Relaxed structures from a DFT study of S on As's site at the As core of the 30° Shockley partial in AlAs (F-43m)

They can include metastable forms and reference structures, such as a clean host or a free molecule. Learned potentials proposed many of the starting structures, and made any amorphous part.

The defect in the dipole's cell (Al288As287S, charge -1), relaxed in r2SCAN:
576
Lattice="21.4726 -19.6914 0.9582 20.3661 19.6914 -0.876 0 0 16.0645" pbc="T T T"
As 12.516 9.414 -0.376
Al 14.852 10.227 -0.253
Al 28.776 10.268 -0.313
As 17.214 6.135 -0.206
As 24.191 6.137 -0.175
Al 19.539 6.949 -0.172
Al 26.503 6.959 -0.231
As 19.519 9.409 -0.185
As 26.474 9.418 -0.233
Al 21.841 10.229 -0.18
As 14.879 12.691 -0.226
Al 17.213 13.508 -0.15
Al 24.168 13.514 -0.177
Al 17.271 3.676 -0.138
Al 24.258 3.679 -0.12
As 21.85 12.689 -0.143
As 17.278 15.967 -0.059
As 24.209 15.973 -0.098
Al 15.094 0.403 0.035
Al 22.067 0.4 0.026
Al 19.612 16.802 -0.034
As 12.79 -0.431 0.096
Al 26.909 -2.864 0.222
Al 12.954 -2.88 0.26
As 29.344 -6.957 0.383
As 10.654 -3.676 0.431
As 31.693 -3.6 0.37
Al 10.699 -6.137 0.456
Al 31.672 -6.086 0.474
As 8.4 -6.977 0.594
Al 6.157 -2.882 0.703
Al 34.048 -2.821 0.829
As 6.349 -0.422 0.853
Al 4.053 0.417 0.949
As 41.267 -0.426 1.084
Al 38.973 0.41 1.14
As 34.211 -0.377 1.229
As 4.262 2.875 1.208
Al 6.624 3.658 1.273
As 6.666 6.127 1.379
Al 34.546 3.75 1.478
As 34.587 6.199 1.512
Al 9.008 6.925 1.55
As 32.238 3.022 1.635
Al 11.349 10.262 1.609
As 11.387 2.776 1.678
As 13.691 6.11 1.71
Al 29.956 7.021 1.656
As 29.938 9.468 1.675
Al 13.729 3.64 1.787
Al 27.725 3.687 1.827
As 20.709 6.133 1.842
As 27.666 6.149 1.77
Al 16.026 6.937 1.789
Al 23.027 6.952 1.832
As 16.02 9.403 1.766
As 23 9.411 1.824
Al 18.35 10.224 1.82
Al 25.316 10.233 1.784
As 25.312 12.692 1.821
As 30.08 -0.431 1.917
As 18.453 2.859 1.888
As 25.422 2.86 1.892
Al 20.772 3.674 1.901
As 18.371 12.686 1.858
Al 20.697 13.511 1.874
Al 23.082 16.808 1.936
As 23.257 -0.424 2.034
Al 18.578 0.404 2.032
Al 25.562 0.402 2.002
As 20.756 15.972 1.962
As 16.265 -0.415 2.062
Al 11.628 0.355 2.109
As 18.761 -16.818 2.212
Al 21.079 -15.99 2.175
Al 21.141 -6.151 2.248
As 21.081 -3.694 2.175
Al 16.414 -2.87 2.192
Al 23.398 -2.878 2.18
As 21.147 -13.529 2.25
Al 16.53 -12.69 2.307
Al 23.471 -12.71 2.26
As 16.534 -10.234 2.329
As 23.495 -10.249 2.284
Al 18.848 -9.422 2.284
Al 25.824 -9.44 2.328
As 18.825 -6.965 2.263
As 25.816 -6.977 2.296
Al 14.17 -6.148 2.335
As 14.111 -3.692 2.275
As 28.1 -3.693 2.27
Al 30.422 -2.833 2.306
Al 32.211 0.669 2.303
Al 11.884 -9.409 2.444
Al 28.143 -6.152 2.366
As 30.5 -10.284 2.468
As 11.856 -6.95 2.455
As 32.842 -6.949 2.514
Al 9.551 -2.914 2.501
S 9.565 -0.606 2.517
Al 7.256 -6.176 2.625
Al 35.186 -6.16 2.729
As 7.259 -3.719 2.7
As 35.242 -3.699 2.818
Al 37.597 -2.888 2.914
Al 7.513 0.38 2.892
As 2.894 -0.418 2.954
Al 0.588 0.413 3.024
As 37.815 -0.433 3.124
Al 35.515 0.371 3.221
As 7.817 2.81 3.294
As 35.666 2.853 3.445
Al 33.43 7.011 3.532
Al 10.177 3.588 3.626
As 10.179 6.073 3.595
As 12.514 9.411 3.641
Al 31.144 3.829 3.674
As 31.103 6.263 3.66
Al 12.509 6.932 3.695
Al 28.78 10.253 3.702
As 14.939 2.847 3.83
As 28.889 2.861 3.823
As 17.21 6.129 3.811
As 24.193 6.136 3.837
Al 19.537 6.946 3.843
Al 26.504 6.961 3.782
As 19.517 9.406 3.83
As 26.473 9.418 3.782
Al 14.849 10.23 3.763
Al 21.839 10.226 3.836
As 14.872 12.697 3.791
Al 24.167 13.51 3.847
As 21.947 2.856 3.916
Al 17.268 3.67 3.878
Al 24.255 3.677 3.892
As 21.849 12.687 3.874
Al 17.207 13.51 3.868
As 24.21 15.972 3.929
As 19.781 -0.42 4.034
As 26.691 -0.423 4.042
Al 22.084 0.399 4.024
Al 28.994 0.382 3.961
As 17.266 15.971 3.963
Al 19.601 16.804 3.981
Al 15.089 0.396 4.066
As 22.234 -16.815 4.173
Al 17.603 -15.997 4.233
Al 24.569 -15.994 4.181
As 17.599 -3.695 4.195
As 24.579 -3.702 4.209
Al 19.906 -2.875 4.169
Al 26.9 -2.871 4.244
As 12.77 -0.436 4.174
As 17.672 -13.532 4.3
As 24.635 -13.531 4.268
Al 19.987 -12.71 4.264
Al 26.971 -12.723 4.334
As 27.001 -10.254 4.349
As 20.005 -10.248 4.289
Al 15.373 -9.423 4.343
Al 22.326 -9.431 4.288
As 15.349 -6.97 4.325
As 22.311 -6.971 4.264
Al 17.658 -6.151 4.267
Al 24.635 -6.16 4.29
Al 12.961 -2.889 4.298
As 13.061 -10.234 4.421
As 29.347 -6.953 4.398
As 31.706 -3.592 4.381
Al 29.335 -9.432 4.452
Al 10.702 -6.16 4.493
Al 31.676 -6.082 4.487
As 10.663 -3.693 4.526
As 8.4 -6.989 4.617
Al 6.161 -2.893 4.757
Al 34.083 -2.852 4.83
As 6.377 -0.432 4.912
Al 32.278 0.669 4.889
Al 4.064 0.413 4.977
As 41.236 -0.422 5.09
Al 38.934 0.41 5.165
As 4.261 2.871 5.229
As 34.414 -0.444 5.262
Al 6.617 3.661 5.299
As 6.665 6.129 5.389
Al 34.567 3.755 5.472
As 34.593 6.203 5.519
Al 9.005 6.928 5.57
Al 11.347 10.262 5.624
As 11.394 2.776 5.71
As 32.279 3 5.654
As 13.694 6.113 5.729
Al 29.95 7.019 5.688
As 29.938 9.461 5.698
Al 13.736 3.643 5.809
Al 27.715 3.687 5.815
As 27.66 6.147 5.782
Al 16.029 6.939 5.805
Al 23.028 6.947 5.846
As 16.02 9.403 5.78
As 22.995 9.403 5.84
Al 18.349 10.222 5.836
Al 25.31 10.217 5.803
As 25.299 12.671 5.843
As 18.464 2.859 5.9
As 25.413 2.858 5.904
Al 20.78 3.675 5.915
As 20.711 6.132 5.856
As 18.368 12.683 5.871
Al 20.693 13.508 5.89
As 16.336 -0.426 6.042
As 30.274 -0.364 5.961
Al 18.627 0.405 6.029
Al 25.529 0.4 6.028
As 20.745 15.968 5.973
Al 23.066 16.808 5.955
As 23.233 -0.427 6.054
As 18.75 -16.817 6.227
Al 21.072 -15.99 6.19
As 21.078 -3.695 6.19
Al 16.444 -2.881 6.201
Al 23.393 -2.881 6.196
Al 11.645 0.363 6.25
As 21.143 -13.528 6.265
Al 16.534 -12.688 6.32
Al 23.469 -12.708 6.275
As 16.534 -10.234 6.343
As 23.495 -10.245 6.299
Al 18.847 -9.422 6.299
Al 25.826 -9.434 6.347
As 18.824 -6.965 6.278
As 25.823 -6.968 6.313
Al 14.191 -6.176 6.343
Al 21.139 -6.152 6.263
As 14.152 -3.722 6.277
As 28.123 -3.671 6.283
Al 30.451 -2.795 6.318
Al 11.899 -9.462 6.446
As 11.894 -7.022 6.442
Al 28.152 -6.137 6.382
As 30.498 -10.283 6.484
As 32.838 -6.948 6.53
Al 9.546 -3.009 6.642
Al 7.242 -6.211 6.652
As 7.236 -3.768 6.745
Al 35.181 -6.16 6.754
As 35.227 -3.697 6.857
Al 37.579 -2.879 6.937
As 2.861 -0.417 6.954
Al 0.568 0.417 7.019
Al 7.369 0.42 7.033
As 37.763 -0.419 7.166
As 9.55 -0.614 7.285
Al 35.464 0.437 7.301
As 7.782 2.848 7.329
As 35.661 2.897 7.472
Al 33.432 6.989 7.55
Al 10.171 3.593 7.649
As 10.176 6.078 7.613
Al 31.12 3.758 7.666
As 31.112 6.208 7.668
Al 12.507 6.936 7.711
As 12.513 9.414 7.656
Al 28.773 10.239 7.723
As 14.97 2.854 7.841
As 28.852 2.882 7.83
As 17.22 6.139 7.826
Al 26.501 6.947 7.801
As 19.517 9.409 7.847
As 26.469 9.403 7.8
Al 14.85 10.226 7.778
As 14.876 12.69 7.805
Al 29.025 0.432 7.913
As 21.951 2.855 7.935
Al 17.288 3.683 7.891
Al 24.26 3.675 7.911
As 24.189 6.132 7.856
Al 19.544 6.951 7.859
Al 21.838 10.225 7.853
As 21.84 12.683 7.891
Al 17.208 13.507 7.881
Al 24.156 13.504 7.865
As 24.18 15.961 7.947
As 26.723 -0.414 8.031
As 17.267 15.966 7.97
Al 19.598 16.803 7.995
As 12.998 -0.469 8.13
As 19.781 -0.419 8.061
Al 15.241 0.408 8.056
Al 22.081 0.399 8.051
As 22.227 -16.813 8.187
Al 24.562 -15.989 8.201
As 17.606 -3.698 8.217
As 24.583 -3.694 8.224
Al 19.911 -2.875 8.188
Al 17.607 -15.987 8.254
As 17.67 -13.523 8.318
As 24.631 -13.528 8.281
Al 19.986 -12.704 8.281
As 20.004 -10.243 8.306
Al 22.325 -9.427 8.304
As 15.352 -6.98 8.348
As 22.311 -6.967 8.28
Al 17.66 -6.154 8.287
Al 24.636 -6.154 8.305
Al 13.018 -2.932 8.301
Al 26.907 -2.865 8.254
Al 26.972 -12.733 8.354
As 13.061 -10.255 8.446
As 27 -10.261 8.366
Al 15.371 -9.433 8.363
As 29.343 -6.955 8.415
As 31.693 -3.598 8.402
Al 29.332 -9.433 8.469
Al 10.751 -6.312 8.492
Al 31.672 -6.084 8.505
As 10.783 -3.904 8.504
As 8.406 -7.012 8.635
Al 6.118 -2.886 8.774
Al 34.048 -2.819 8.86
As 6.181 -0.424 8.979
Al 3.932 0.433 9.02
As 41.245 -0.424 9.094
Al 38.958 0.412 9.16
As 34.214 -0.375 9.259
As 4.238 2.882 9.254
Al 6.609 3.656 9.343
As 6.66 6.127 9.42
Al 34.545 3.751 9.512
As 34.584 6.201 9.55
Al 9.003 6.928 9.59
Al 11.347 10.263 9.641
As 11.447 2.807 9.703
As 32.237 3.021 9.668
As 13.71 6.135 9.74
Al 29.955 7.005 9.69
As 29.942 9.447 9.709
Al 13.767 3.672 9.816
As 27.663 6.14 9.803
Al 16.04 6.952 9.821
As 16.024 9.413 9.798
Al 25.313 10.223 9.817
As 9.618 -0.631 9.85
As 18.469 2.863 9.919
As 25.419 2.857 9.926
Al 20.782 3.678 9.932
Al 27.723 3.68 9.86
As 20.713 6.135 9.873
Al 23.03 6.95 9.864
As 22.998 9.407 9.856
Al 18.352 10.227 9.853
As 18.364 12.687 9.89
As 25.308 12.678 9.852
Al 20.687 13.508 9.908
As 30.08 -0.43 9.951
Al 25.559 0.4 10.037
As 20.729 15.966 9.994
Al 23.046 16.804 9.973
As 16.355 -0.422 10.094
As 23.252 -0.423 10.072
Al 11.814 0.386 10.078
Al 18.639 0.409 10.067
As 18.753 -16.816 10.242
Al 21.069 -15.985 10.206
As 21.08 -3.692 10.212
Al 16.455 -2.878 10.225
Al 23.397 -2.878 10.214
As 21.142 -13.525 10.28
Al 16.528 -12.69 10.342
Al 23.467 -12.707 10.291
As 23.492 -10.246 10.315
Al 18.845 -9.422 10.319
As 18.823 -6.964 10.3
As 25.814 -6.976 10.329
Al 21.14 -6.15 10.282
As 14.168 -3.725 10.311
As 28.098 -3.692 10.303
Al 30.421 -2.832 10.339
Al 32.214 0.669 10.336
As 16.531 -10.234 10.367
Al 25.822 -9.439 10.362
Al 14.195 -6.179 10.367
Al 28.141 -6.151 10.399
As 30.497 -10.282 10.501
Al 11.907 -9.482 10.482
As 11.909 -7.051 10.495
As 32.84 -6.947 10.545
Al 9.596 -3.033 10.46
Al 7.252 -6.192 10.659
As 7.266 -3.745 10.731
Al 35.185 -6.16 10.761
As 35.239 -3.698 10.85
Al 37.594 -2.886 10.947
Al 7.546 0.34 10.943
As 2.78 -0.423 10.994
Al 0.511 0.422 11.057
As 37.817 -0.431 11.156
Al 35.516 0.372 11.254
As 7.834 2.791 11.331
As 35.663 2.855 11.48
As 10.186 6.071 11.621
Al 33.432 7.007 11.581
Al 10.199 3.581 11.654
Al 31.144 3.827 11.709
As 31.103 6.261 11.698
Al 12.512 6.939 11.724
As 12.516 9.417 11.671
Al 28.781 10.247 11.732
As 17.221 6.139 11.842
Al 26.503 6.958 11.815
As 26.473 9.413 11.814
Al 14.85 10.234 11.796
As 14.871 12.7 11.824
As 14.965 2.86 11.857
As 28.888 2.86 11.858
Al 17.285 3.681 11.908
Al 24.255 3.676 11.926
As 24.192 6.135 11.871
Al 19.544 6.951 11.876
As 19.52 9.409 11.862
Al 21.84 10.227 11.868
As 21.846 12.685 11.904
Al 17.205 13.511 11.902
Al 24.162 13.51 11.873
As 24.199 15.967 11.946
Al 28.993 0.382 11.996
As 21.947 2.856 11.952
As 17.26 15.971 11.998
Al 19.592 16.805 12.02
As 12.893 -0.439 12.136
As 19.783 -0.417 12.095
As 26.689 -0.423 12.077
Al 15.165 0.407 12.068
Al 22.085 0.4 12.07
As 22.213 -16.809 12.207
Al 24.549 -15.981 12.221
As 17.605 -3.692 12.246
As 24.577 -3.7 12.245
Al 19.91 -2.873 12.211
Al 17.599 -15.995 12.267
As 17.669 -13.53 12.335
As 24.626 -13.521 12.301
Al 19.985 -12.708 12.299
As 20.003 -10.245 12.324
Al 22.324 -9.429 12.322
As 22.308 -6.969 12.299
Al 24.634 -6.158 12.323
Al 17.659 -6.148 12.31
Al 12.985 -2.897 12.297
Al 26.898 -2.871 12.278
Al 26.968 -12.724 12.374
As 27 -10.254 12.384
Al 15.373 -9.423 12.387
As 15.351 -6.969 12.378
As 29.347 -6.952 12.431
As 31.706 -3.591 12.415
As 13.064 -10.24 12.489
Al 29.334 -9.431 12.486
Al 10.733 -6.219 12.49
Al 31.676 -6.081 12.52
As 10.723 -3.786 12.478
As 8.411 -7 12.642
Al 6.142 -2.871 12.767
Al 34.084 -2.852 12.864
As 6.23 -0.412 12.898
Al 32.282 0.668 12.924
Al 3.968 0.426 12.983
As 41.218 -0.422 13.147
Al 38.921 0.41 13.209
As 34.419 -0.444 13.297
As 4.25 2.877 13.254
Al 6.627 3.637 13.327
As 6.667 6.114 13.421
Al 34.568 3.756 13.512
As 34.595 6.204 13.566
Al 9.007 6.92 13.597
As 11.439 2.808 13.721
As 32.28 2.999 13.688
Al 29.951 7.027 13.723
As 29.938 9.471 13.734
Al 11.347 10.261 13.657
As 9.461 -0.554 13.763
Al 13.752 3.669 13.831
Al 27.715 3.69 13.85
As 13.708 6.134 13.755
As 27.661 6.151 13.817
Al 16.038 6.952 13.835
As 16.026 9.413 13.812
Al 25.314 10.226 13.832
As 18.46 2.861 13.938
As 25.413 2.86 13.939
As 20.711 6.133 13.891
Al 23.029 6.95 13.88
As 22.998 9.407 13.872
Al 18.354 10.228 13.868
As 18.372 12.687 13.904
As 25.308 12.681 13.865
Al 20.697 13.511 13.921
As 30.276 -0.364 13.994
Al 20.777 3.675 13.951
As 20.752 15.971 14.005
Al 23.075 16.809 13.978
As 16.295 -0.414 14.114
As 23.232 -0.426 14.097
Al 11.633 0.36 14.089
Al 18.599 0.406 14.085
Al 25.529 0.402 14.066
Al 21.064 -15.988 14.227
As 21.077 -3.694 14.233
Al 16.427 -2.869 14.242
Al 23.393 -2.88 14.233
As 18.744 -16.818 14.262
As 21.141 -13.526 14.3
Al 23.466 -12.705 14.311
As 23.495 -10.243 14.333
Al 18.847 -9.42 14.337
As 18.823 -6.963 14.32
As 25.823 -6.967 14.345
Al 21.139 -6.151 14.301
As 14.129 -3.696 14.323
As 28.124 -3.671 14.315
Al 16.534 -12.685 14.358
As 16.534 -10.231 14.386
Al 25.826 -9.432 14.38
Al 14.178 -6.151 14.384
Al 28.153 -6.136 14.414
Al 9.538 -2.859 14.445
Al 30.452 -2.796 14.351
As 30.499 -10.288 14.515
Al 11.891 -9.425 14.503
As 11.872 -6.974 14.513
As 32.838 -6.949 14.563
Al 7.249 -6.182 14.663
As 7.264 -3.742 14.732
Al 35.181 -6.16 14.788
As 35.227 -3.698 14.892
Al 7.547 0.369 14.894
Al 37.58 -2.88 14.976
As 2.863 -0.418 15.005
Al 0.573 0.416 15.07
As 37.765 -0.421 15.214
Al 35.466 0.433 15.34
As 7.81 2.813 15.347
As 35.664 2.892 15.508
Al 10.172 3.585 15.647
As 10.182 6.073 15.64
Al 33.427 7.009 15.59
Al 31.122 3.764 15.7
As 31.112 6.215 15.702
Al 12.509 6.935 15.739
Al 29.028 0.435 15.945
As 14.946 2.855 15.875
As 28.855 2.886 15.863
As 21.947 2.856 15.97
As 19.76 -0.418 16.108
As 26.727 -0.413 16.063
As 22.23 -16.812 16.218
Al 24.566 -15.99 16.226
Al 19.898 -2.873 16.226
Al 17.608 -15.989 16.29
As 24.633 -13.528 16.315
Al 19.988 -12.706 16.317
As 20.008 -10.245 16.34
Al 22.328 -9.428 16.338
As 22.314 -6.968 16.313
Al 24.638 -6.154 16.338
Al 17.651 -6.147 16.325
As 17.588 -3.689 16.258
As 24.586 -3.695 16.257
As 17.673 -13.525 16.353
Al 26.975 -12.734 16.379
As 27.002 -10.262 16.396
Al 15.366 -9.418 16.4
As 15.339 -6.962 16.389
As 13.053 -10.228 16.494
Al 29.334 -9.436 16.499
